| formula | space group | system | method | remark | result |
|---|---|---|---|---|---|
| Al2Se2SrTe2 | Cccm | (011) slab, terminated by TeSe over SrAl2, from the bulk band edges | r²SCAN+rVV10 | - | ionization potential 5.9 eV |
| AsBiSe3 | R3m | (0001) slab, terminated by Se over As, from the bulk band edges | HSE | - | electron affinity 5.0 eV |
| OPYZn | R-3m | neutral O vacancy (VO), O-rich conditions | r²SCAN | - | formation energy 6.5 eV |
| Bi3GaS6 | Cmc21 | Ga on Bi's site, site 8b at 0.19 0.4 0.07 | HSE | - | transition level above valence band (+4/+2) 0.69 eV; transition level below conduction band (+4/+2) 1.46 eV; transition level above valence band (+2/0) 1.58 eV; transition level below conduction band (+2/0) 0.56 eV; transition level above valence band (0/-2) 1.78 eV; transition level below conduction band (0/-2) 0.36 eV |
| As26Ga27N | P1 | As vacancy (VAs), 1a (0.87, 0.5, 0.22), allowed μi giving the lowest defect ΔHf | r²SCAN with HSE06 band edges | - | formation energy with Fermi level in mid gap 2.50 eV |
| Ca2Cu2InPd5 | P4/mbm | isolated Sn solute atom | r²SCAN | it replaces In | heat of solution at saturation -0.01 eV; change of volume -0.5 Å³ per solute atom |
| AsNa3S3 | P2_13 | substitutional Se impurity at the As site (SeAs) | r²SCAN with HSE06 band edges | further charges may be stable | unpaired electrons (charge +1) 0.00; unpaired electrons (charge 0) 1; unpaired electrons (charge -1) 0.00 |
| HfI4 | C2/c | Hf self-interstitial (Hf(i)) | r²SCAN+rVV10 with HSE06 band edges | - | transition level above valence band (+4/+3) 0.44 eV; transition level below conduction band (+4/+3) 2.42 eV; transition level above valence band (+3/+2) 0.93 eV; transition level below conduction band (+3/+2) 1.94 eV; transition level above valence band (+2/+1) 1.51 eV; transition level below conduction band (+2/+1) 1.35 eV |